Within revTPSS, O-site Cl in VLaO₄ (No. 88) (doped with 12.5% chlorine) is found to have a calculated gap between filled and empty levels of 0.863 eV.
Ru-site Sb (site 1 of 2) in nine-layer rhombohedral RuBaO₃ (1 in every 6 substituted) was studied in PBEsol, where its density of states within about 0.4 eV of the Fermi level equals 0.519 states/eV per atom.
Within r2SCAN, Nb₃TiC₂N₂ (No. 139) is found to have a density of states within about 0.2 eV of the Fermi level of 0.393 states/eV per atom.
D019 WCo3 (P63/mmc) was studied in BEEF-vdW, where its density of states within about 0.4 eV of the Fermi level equals 0.790 states/eV per atom, its spin polarisation near the Fermi level equals -7.70 % and its largest spin moment on one atom equals 0.377 μB.